r2SCAN+rVV10 on rev-vdW-DF2 geometries gives an ordered monolayer of the phosphonic acid C11H23O3P (R-PO(OH)2 → RPO3H* + ½ H2, R = undec-10-enyl) on pristine Cu(111) (4.55 molecules/nm², 1 per cell) (remark: this kind of calculation missed its lab check; such changes were mostly too negative) a change in work function on coating of -0.72 eV.